compound  case  method  remark  Si 2p3/2 core ionization energy (relative to the vacuum level of the surface with no adsorbate, calibrated using one experimental peak) [eV]  E_B(Si 2p3/2) − E_B(substrate Si 2p3/2) [eV]
bare Si0.5Ge0.5(100) slab with surface dimers buckled in a p(2 × 2) pattern  surface Si atom (bonded to Si and 2 Ge, and to N of the adsorbate; 0.4 Å below the adsorbate-free surface's top heavy atom) beside reacted trisilylamine (split into SiH3 (on Ge) and H6NSi2 (on Si)), coverage 0.82 per nm²  PBEsol ΔSCF on r2SCAN+rVV10 geometries  its lab check passed, but had no case like this; one random arrangement of the alloy; other products may be lower  104.83  0.54